Simulation summary

crystal & symmetry & theory & volume [Å³ per atom] \\
\hline
tetragonal potassium strontium samarium hydride (K$_2$SrSmH$_6$) & P4/nmm & DFT-PBE & 17.4 \\
tetragonal intermetallic MgAu$_2$Sn$_3$ & P$\bar{4}$m2 & DFT (r2SCAN) & 23.6 \\
cubic cesium bismuth bromide (Cs$_3$BiBr$_6$) & Fm$\bar{3}$m & r²SCAN+rVV10 & 46.4 \\
tetragonal cesium neptunium oxide (CsNpO$_4$) & P4/mmm & DFT (r2SCAN) & 19.1 \\